DFT results

compound; symmetry; method; density of states N(E) averaged over approximately EF ± 0.4 eV [states/eV per atom]
Pd6Ge2Si; P3; GGA-PBEsol; 0.224